DFT results

We ran DFT-r2SCAN on orthorhombic Lu2W3O12 and found that its electrons per atom (filled shells, O 2p) is 4.8 and its band centre from the valence band top (filled shells, O 2p) is -1.76 eV. We ran DFT-r2SCAN on ScZrCu (Fmmm) and found that its quadrupole coupling size (Zr) is 54.0 MHz, its highest NQR line (Zr) is 16.2 MHz, its field gradient Vzz (Cu) is 7.60 ×10²¹ V/m², its field gradient's asymmetry (Cu) is 0.69, its quadrupole coupling size (Cu) is 40.4 MHz and its highest NQR line (Cu) is 21.8 MHz. We ran DFT-r2SCAN on Y3Mg8 (R-3m) and found that its electrons per atom (filled shells, Y 4d) is 2.9 and its band centre from the Fermi level (filled shells, Y 4d) is -1.27 eV. When CeRuH4 (#63) is calculated with DFT-r2SCAN, the formation energy is -0.51 eV per atom. We ran DFT-r2SCAN on Y5Ru2Bi (I4/mcm) and found that its reflectance (450 nm) is 49 %, its reflectance (550 nm) is 51 %, its reflectance (633 nm) is 53 % and its reflectance (650 nm) is 53 %. When TlAs3O8 (#147) is calculated with DFT-r2SCAN, the electrons per atom (filled shells, Tl 6s) is 1.9, the band centre from the valence band top (filled shells, Tl 6s) is -2.19 eV, the electrons per atom (filled shells, Tl 6p) is 0.4, the band centre from the valence band top (filled shells, Tl 6p) is -2.43 eV, the electrons per atom (filled shells, As 4s) is 0.6 and the band centre from the valence band top (filled shells, As 4s) is -10.13 eV. When Mn2Si2O7 (C2/m) is calculated with r2SCAN+U, the electron effective mass is 1.40 electron masses. When YAuSe2 (#40) is calculated with r2SCAN shifted to the HSE06 gap, the refractive index at long wavelengths is 3.34, the electronic permittivity is 11.1, the refractive index at 589 nm is 3.97, the birefringence at long wavelengths is 0.473, the birefringence at 589 nm is 0.973 and the onset of direct absorption at 1 per μm is 1.70 eV. We ran DFT-HSE06 on Rb2Ag2SnTe4 (#42) and found that its calculated least direct gap is 1.11 eV, its calculated band gap with spin-orbit coupling is 1.07 eV and its calculated least direct gap with spin-orbit coupling is 1.11 eV. We ran r2SCAN+rVV10 on Pb6Bi2Se2S7 (#166) and found that its nearest neighbours (Bi–Se) is 2.85 Å and its nearest neighbours (Pb–S) is 2.96 Å. We ran r2SCAN+SOC on C11H12N4O8Zn2 (#2) and found that its valence spin splitting is 0.00 meV, its valence spin splitting coefficient α is 0.00 eV Å, its conduction spin splitting is 0.00 meV and its conduction spin splitting coefficient α is 0.00 eV Å. We ran r2SCAN+rVV10 on Ba2GaAsN (#11) and found that its reflectance (450 nm) is 29 %, its reflectance (550 nm) is 27 %, its reflectance (633 nm) is 26 % and its reflectance (650 nm) is 26 %. We ran r2SCAN+rVV10 on La2NTe (#66) and found that its hole mass (along c) is 0.55 m_e and its hole mass (along a) is 0.73 m_e. We ran DFT-r2SCAN on AgO (#131) and found that its field gradient Vzz (Ag) is 10.7 ×10²¹ V/m², its field gradient's asymmetry (Ag) is 0.41, its field gradient Vzz (O) is -0.61 ×10²¹ V/m², its field gradient's asymmetry (O) is 0.00, its quadrupole coupling size (O) is 0.375 MHz and its highest NQR line (O) is 0.113 MHz. We ran DFT-r2SCAN on Na3PuO4(O2) (#14) and found that its hole mass (along a) is 1.6 m_e, its hole mass (normal to the ab plane) is 7.2 m_e and its hole mass (along b) is 7.9 m_e. We ran DFT-r2SCAN on ScNbIr2Sb2 (#31) and found that its bulk over shear modulus is 2.17, its longitudinal sound speed is 4.97 km/s, its transverse sound speed is 2.66 km/s, its mean sound speed is 2.97 km/s, its Debye temperature is 324 K and its minimum lattice thermal conductivity is 0.77 W/(m K). We ran DFT-r2SCAN on LaCeGeSi (#38) and found that its magnetic moment is 0.32 μB per atom. When CsHgI (#164) is calculated with r2SCAN+rVV10, the formation energy is -1.04 eV per atom. When CaIrSn3 (I4mm) is calculated with DFT-r2SCAN, the volume is 25.1 Å³ per atom. When Yb5Ge4 (#62) is calculated with DFT-r2SCAN, the electrons per atom (filled shells, Ge 4p) is 3.0 and the band centre from the Fermi level (filled shells, Ge 4p) is -1.96 eV. We ran DFT-r2SCAN on Sc2RuAl4Ge2 (#139) and found that its permittivity at 633 nm (ε1) is 4.8 and its permittivity at 633 nm (ε2) is 15. We ran r2SCAN+rVV10 on BaSe2 (#15) and found that its hole mass (at 2° from a) is 0.81 m_e, its hole mass (along b) is 2.0 m_e and its hole mass (at 2° from the normal to the ab plane) is 7.9 m_e. We ran DFT-r2SCAN on Pd8AuSi2 (#71) and found that its interband ε2 (3 eV) is 11 and its interband ε2 (5 eV) is 5.1. We ran DFT-r2SCAN on Fe4Ni7Cu (P-1) and found that its volume is 11.1 Å³ per atom. When Li4Cr3Sn2V3O16 (#1) is calculated with r2SCAN+U, the hole mass (along [1−10]) is 6.2 m_e. When Li2USnSe4 (P2/m) is calculated with DFT-r2SCAN, the mean Bader basin volume (Li) is 4.3 Å³, the mean Bader basin volume (U) is 21.0 Å³, the mean Bader basin volume (Sn) is 22.8 Å³ and the mean Bader basin volume (Se) is 35.6 Å³. When ZnAl2 (#164) is calculated with DFT-r2SCAN, the wavelength (dip in reflectance) is 740 nm and the reflectance (dip in reflectance) is 83 %. When Ta4CoCu (#124) is calculated with DFT-r2SCAN, the mean interband ε2 from 800 to 2500 nm is 45. We ran r2SCAN+SOC on Ba2LaNbO6 (#87) and found that its valence spin splitting is 0.00 meV, its valence spin splitting coefficient α is 0.00 eV Å, its conduction spin splitting is 0.00 meV and its conduction spin splitting coefficient α is 0.00 eV Å. When Ag2FeSbO6 (#14) is calculated with r2SCAN+U, the volume is 11.6 Å³ per atom. When SrMn4O8 (#12) is calculated with r2SCAN+U, the hole mass (at 8° from a) is 0.92 m_e, the hole mass (along b) is 2.5 m_e and the hole mass (at 8° from the normal to the ab plane) is 6.7 m_e. We ran DFT-r2SCAN on monazite-type PrPO4 and found that its elastic constant (C46) is -14.0 GPa.